{"formula": "C", "sg": "Fd-3m", "case": "in shear on (001) along [110], other stresses relaxed", "xc": "HSE06 on r2SCAN geometries", "remark": "the same calculation in r2SCAN missed its lab check; in r2SCAN an instability sets in before the peak", "ideal shear strength τ_max (estimated at the strain where the r2SCAN stress peaks) [GPa]": 102.8}
{"formula": "Nb", "sg": "Im-3m", "case": "in shear on (110) along [1-11], other stresses relaxed", "xc": "RPBE", "remark": "the same calculation in r2SCAN missed its lab check", "theoretical strength in shear τ_th (first local maximum of the Cauchy stress) [GPa]": 6.64}
{"formula": "AlN", "sg": "P63mc", "case": "wurtzite structure, in shear on (10-11) along [-12-10], other stresses relaxed", "xc": "RPBE", "remark": "the same calculation in r2SCAN missed its lab check", "theoretical strength in shear τ_th (first local maximum of the Cauchy stress) [GPa]": 20.9}
{"formula": "platinum dialuminide", "sg": "Fm-3m, No. 225", "case": "fluorite phase, (001)[100] shear deformation with the remaining strain components free to relax", "xc": "RPBE", "remark": "the same calculation in r2SCAN missed its lab check; in r2SCAN an instability sets in before the peak", "theoretical strength in shear τ_th (first local maximum of the Cauchy stress) [GPa]": 2.97}
{"formula": "hafnia", "sg": "P2_1/c, No. 14", "case": "baddeleyite-type, a < b < c setting, β = 100°, relaxed (pure) shear on the (101)[010] slip system", "xc": "RPBE", "remark": "the same calculation in r2SCAN missed its lab check", "theoretical strength in shear τ_th (first local maximum of the Cauchy stress) [GPa]": 8.03}
{"formula": "lithium tantalate", "sg": "R3c, No. 161", "case": "LiNbO3-type crystal, [1-100] shear loading on (11-20), cell otherwise free to relax", "xc": "RPBE", "remark": "the same calculation in r2SCAN missed its lab check; in r2SCAN an instability sets in before the peak", "theoretical strength in shear τ_th (first local maximum of the Cauchy stress) [GPa]": 6.87}
{"formula": "silicon", "sg": "Fd-3m, No. 227", "case": "ordered alloy with Se on 1 of 16 Si sites, neutral Si15Se supercell, space group F-43m, (111)[11-2] shear, all other stress components relaxed", "xc": "RPBE", "remark": "not checked against measurements; earlier instabilities weren't tested", "theoretical strength in shear τ_th (first local maximum of the Cauchy stress) [GPa]": 6.19, "engineering shear strain γ_m corresponding to the stress maximum [%]": 35, "Δτ_ideal/τ_ideal(pure host) [%]": -20.6}
{"formula": "magnesia", "sg": "Fm-3m, No. 225", "case": "under (110)[001] shear, all other stress components relaxed", "xc": "PBEsol", "remark": "the same calculation in r2SCAN missed its lab check; in r2SCAN an instability sets in before the peak", "theoretical strength in shear τ_th (first local maximum of the Cauchy stress) [GPa]": 40.4}
{"formula": "germanium", "sg": "Fd-3m, No. 227", "case": "(111)[11-2] shear with a fixed superimposed hydrostatic pressure of 8 GPa, other stresses relaxed to their hydrostatic values, stress and strain in excess of the hydrostatic preload", "xc": "PBEsol", "remark": "not checked against measurements", "theoretical strength in shear τ_th (first local maximum of the Cauchy stress) [GPa]": 4.13, "engineering shear strain γ_m corresponding to the stress maximum [%]": 21}
{"formula": "scandium trialuminide", "sg": "Pm-3m, No. 221", "case": "L12 structure, in shear on (111) along [1-10], other stresses relaxed", "xc": "RPBE", "remark": "the same calculation in r2SCAN missed its lab check", "theoretical strength in shear τ_th (first local maximum of the Cauchy stress) [GPa]": 6.82}
{"formula": "GaAs", "sg": "F-43m", "case": "under a constant hydrostatic tension of 2 GPa, in shear on (111) along [11-2], other stresses relaxed, stress and strain counted from the hydrostatic state", "xc": "r2SCAN", "remark": "not checked against measurements; another distortion may set in much earlier", "theoretical strength in shear τ_th (first local maximum of the Cauchy stress) [GPa]": 6.57, "engineering shear strain γ_m corresponding to the stress maximum [%]": 42}
{"formula": "zirconium diboride", "sg": "P6/mmm, No. 191", "case": "AlB2-type crystal, [-12-10] shear loading on (10-10), cell otherwise free to relax", "xc": "PBEsol", "remark": "the same calculation in r2SCAN missed its lab check", "theoretical strength in shear τ_th (first local maximum of the Cauchy stress) [GPa]": 41.2}